Simulation summary

Q: What does PBEsol+DMFT give for MnFe4Co2Pd (space group I4/mmm)?
A: The highest long-lived on-site d-electron moment in the paramagnetic (PM) phase is 2.882 Bohr magnetons and the largest unscreened (instantaneous) d-shell local moment is 3.248 Bohr magnetons.

Task: estimate the PBEsol+DMFT result for Ni5Si (space group P-62m).
Answer: highest long-lived on-site d-electron moment in the paramagnetic (PM) phase 0.156 Bohr magnetons, largest unscreened (instantaneous) d-shell local moment 1.015 Bohr magnetons and mass enhancement m*/m 1.669

Task: estimate the PBEsol+DMFT result for Nb$_2$Co$_4$Al$_3$ (space group P$\bar{3}$m1, No. 164).
Answer: highest long-lived on-site d-electron moment in the paramagnetic (PM) phase 0.589 Bohr magnetons, largest unscreened (instantaneous) d-shell local moment 1.720 Bohr magnetons and mass enhancement m*/m 1.784

Task: estimate the PBEsol+DMFT result for L12 FePt$_3$ (ε$_{biax}$ = +0.8% in the (001) plane) (remark: not the ground state).
Answer: highest long-lived on-site d-electron moment in the paramagnetic (PM) phase 2.874 Bohr magnetons and largest unscreened (instantaneous) d-shell local moment 3.021 Bohr magnetons

Q: What does PBEsol+DMFT give for KCoGaF$_6$ (space group P312, No. 149)?
A: The highest long-lived on-site d-electron moment in the paramagnetic (PM) phase is 2.928 Bohr magnetons and the largest unscreened (instantaneous) d-shell local moment is 2.940 Bohr magnetons.

Q: What does PBEsol+DMFT give for Na$_2$SiMoN$_4$ (space group I$\bar{4}$, No. 82)?
A: The highest long-lived on-site d-electron moment in the paramagnetic (PM) phase is 0.000 Bohr magnetons and the largest unscreened (instantaneous) d-shell local moment is 1.652 Bohr magnetons.

Q: What does PBEsol+DMFT give for MnFeRhGe (space group F-43m)?
A: The highest long-lived on-site d-electron moment in the paramagnetic (PM) phase is 3.443 Bohr magnetons and the largest unscreened (instantaneous) d-shell local moment is 3.624 Bohr magnetons.

Task: estimate the PBEsol+DMFT result for Ni$_7$Co (space group R$\bar{3}$m, No. 166).
Answer: highest long-lived on-site d-electron moment in the paramagnetic (PM) phase 1.520 Bohr magnetons and largest unscreened (instantaneous) d-shell local moment 1.820 Bohr magnetons

Task: estimate the PBEsol+DMFT result for HfNbCSi (space group P$\bar{3}$m1, No. 164).
Answer: highest long-lived on-site d-electron moment in the paramagnetic (PM) phase 0.070 Bohr magnetons, largest unscreened (instantaneous) d-shell local moment 1.694 Bohr magnetons and mass enhancement m*/m 1.034

Task: estimate the PBEsol+DMFT result for Ca$_2$Ni$_2$O$_5$ (space group P4/mmm, No. 123) (+3.6% (110) biaxial strain, out-of-plane dimension fixed).
Answer: highest long-lived on-site d-electron moment in the paramagnetic (PM) phase 0.589 Bohr magnetons and largest unscreened (instantaneous) d-shell local moment 1.384 Bohr magnetons

Q: What does PBEsol+DMFT give for A15 Mo$_3$Sn?
A: The highest long-lived on-site d-electron moment in the paramagnetic (PM) phase is 0.089 Bohr magnetons, the largest unscreened (instantaneous) d-shell local moment is 1.768 Bohr magnetons and the mass enhancement m*/m is 1.119.

Q: What does PBEsol+DMFT give for CrPd$_2$Rh (space group P4/mmm, No. 123) (at the lattice parameters of CrNi$_2$Rh)?
A: The highest long-lived on-site d-electron moment in the paramagnetic (PM) phase is 2.291 Bohr magnetons and the largest unscreened (instantaneous) d-shell local moment is 2.943 Bohr magnetons.

Task: estimate the PBEsol+DMFT result for Ti$_2$Rh$_2$Co$_2$ZnAl (space group Imma, No. 74).
Answer: highest long-lived on-site d-electron moment in the paramagnetic (PM) phase 0.287 Bohr magnetons, largest unscreened (instantaneous) d-shell local moment 1.579 Bohr magnetons and mass enhancement m*/m 1.414

Q: What does PBEsol+DMFT give for PdNi$_6$Si$_4$ (space group P3m1, No. 156)?
A: The highest long-lived on-site d-electron moment in the paramagnetic (PM) phase is 0.115 Bohr magnetons, the largest unscreened (instantaneous) d-shell local moment is 1.004 Bohr magnetons and the mass enhancement m*/m is 1.297.

Q: What does PBEsol+DMFT give for CrCo$_2$PdN (space group P4/mmm, No. 123) (uniaxial [001] strain of +2.4%)?
A: The highest long-lived on-site d-electron moment in the paramagnetic (PM) phase is 3.366 Bohr magnetons and the largest unscreened (instantaneous) d-shell local moment is 3.637 Bohr magnetons.

Q: What does PBEsol+DMFT give for CuNiO$_2$ (space group I4$_1$22, No. 98) (ε$_{biax}$ = +2% in the (100) plane)?
A: The highest long-lived on-site d-electron moment in the paramagnetic (PM) phase is 1.805 Bohr magnetons and the largest unscreened (instantaneous) d-shell local moment is 1.859 Bohr magnetons.

Task: estimate the PBEsol+DMFT result for alpha-nickel molybdate (space group C2/m, No. 12) (ε$_{biax}$ = +2.4% in the (100) plane).
Answer: highest long-lived on-site d-electron moment in the paramagnetic (PM) phase 1.858 Bohr magnetons and largest unscreened (instantaneous) d-shell local moment 1.903 Bohr magnetons

Task: estimate the PBEsol+DMFT result for BaRhBiO$_6$ (space group P$\bar{3}$1c, No. 163).
Answer: highest long-lived on-site d-electron moment in the paramagnetic (PM) phase 1.268 Bohr magnetons and largest unscreened (instantaneous) d-shell local moment 1.829 Bohr magnetons

Q: What does PBEsol+DMFT give for chromium monosilicide (space group P2$_1$3, No. 198)?
A: The highest long-lived on-site d-electron moment in the paramagnetic (PM) phase is 0.592 Bohr magnetons, the largest unscreened (instantaneous) d-shell local moment is 2.021 Bohr magnetons and the mass enhancement m*/m is 1.585.

Q: What does PBEsol+DMFT give for SrCrO$_2$ (space group P4/mmm, No. 123) (ε$_{biax}$ = -1% in the (100) plane)?
A: The highest long-lived on-site d-electron moment in the paramagnetic (PM) phase is 3.813 Bohr magnetons and the largest unscreened (instantaneous) d-shell local moment is 3.888 Bohr magnetons.

Q: What does PBEsol+DMFT give for CrNi$_2$Rh (space group P4/mmm, No. 123)?
A: The highest long-lived on-site d-electron moment in the paramagnetic (PM) phase is 2.340 Bohr magnetons and the largest unscreened (instantaneous) d-shell local moment is 3.004 Bohr magnetons.

Q: What does PBEsol+DMFT give for gadolinium cuprate (space group I4/mmm, No. 139)?
A: The highest long-lived on-site d-electron moment in the paramagnetic (PM) phase is 0.200 Bohr magnetons, the largest unscreened (instantaneous) d-shell local moment is 0.783 Bohr magnetons and the mass enhancement m*/m is 1.859.

Q: What does PBEsol+DMFT give for CuAsN2 (space group P1)?
A: The highest long-lived on-site d-electron moment in the paramagnetic (PM) phase is 0.028 Bohr magnetons, the largest unscreened (instantaneous) d-shell local moment is 0.437 Bohr magnetons and the mass enhancement m*/m is 1.006.

Task: estimate the PBEsol+DMFT result for PdFe2B (space group Cmcm).
Answer: highest long-lived on-site d-electron moment in the paramagnetic (PM) phase 1.404 Bohr magnetons, largest unscreened (instantaneous) d-shell local moment 2.175 Bohr magnetons and mass enhancement m*/m 3.156

Q: What does PBEsol+DMFT give for Na2MnI6 (space group Fm-3m)?
A: The highest long-lived on-site d-electron moment in the paramagnetic (PM) phase is 3.748 Bohr magnetons and the largest unscreened (instantaneous) d-shell local moment is 3.917 Bohr magnetons.

Q: What does PBEsol+DMFT give for LaYMn$_2$Al$_6$ (space group Fm$\bar{3}$m, No. 225)?
A: The highest long-lived on-site d-electron moment in the paramagnetic (PM) phase is 0.227 Bohr magnetons, the largest unscreened (instantaneous) d-shell local moment is 1.815 Bohr magnetons and the mass enhancement m*/m is 1.207.

Q: What does PBEsol+DMFT give for A15 Mo$_3$Pt?
A: The highest long-lived on-site d-electron moment in the paramagnetic (PM) phase is 0.122 Bohr magnetons, the largest unscreened (instantaneous) d-shell local moment is 1.778 Bohr magnetons and the mass enhancement m*/m is 1.121.

Task: estimate the PBEsol+DMFT result for Fe2AlSi (space group P4/mmm).
Answer: highest long-lived on-site d-electron moment in the paramagnetic (PM) phase 0.210 Bohr magnetons, largest unscreened (instantaneous) d-shell local moment 1.595 Bohr magnetons and mass enhancement m*/m 1.373

Q: What does PBEsol+DMFT give for CoPtRh$_3$Al$_3$ (space group P4mm, No. 99)?
A: The highest long-lived on-site d-electron moment in the paramagnetic (PM) phase is 0.190 Bohr magnetons, the largest unscreened (instantaneous) d-shell local moment is 1.327 Bohr magnetons and the mass enhancement m*/m is 1.190.

Q: What does PBEsol+DMFT give for Mn$_3$Fe$_3$PtCo (space group P4mm, No. 99)?
A: The highest long-lived on-site d-electron moment in the paramagnetic (PM) phase is 3.506 Bohr magnetons and the largest unscreened (instantaneous) d-shell local moment is 3.682 Bohr magnetons.

Q: What does PBEsol+DMFT give for RuNi$_5$Cu$_2$ (space group P$\bar{6}$m2, No. 187) (at 10 GPa) (remark: doubtful: differences from other cells or methods may come from unequal k-meshes, smearings or other settings)?
A: The highest long-lived on-site d-electron moment in the paramagnetic (PM) phase is 0.321 Bohr magnetons, the largest unscreened (instantaneous) d-shell local moment is 1.572 Bohr magnetons and the mass enhancement m*/m is 2.131.

Q: What does PBEsol+DMFT give for CaMgPd2Si2 (space group P-3m1)?
A: The highest long-lived on-site d-electron moment in the paramagnetic (PM) phase is 0.012 Bohr magnetons, the largest unscreened (instantaneous) d-shell local moment is 0.672 Bohr magnetons and the mass enhancement m*/m is 1.005.